| Crystal | Space group | Case | Functional | Vacuum work function [eV] |
|---|---|---|---|---|
| Ba2MgCu2 | Immm | (011) surface, another cut | DFT (r2SCAN) | 2.7 |
| Er2PdSi3 | P6/mmm | (20-21) surface | DFT (r2SCAN) | 3.9 |